MnCo3C (Pm-3m), transition: Curie by PBE linear response, Monte Carlo => linear-response Curie temperature T_C 481 K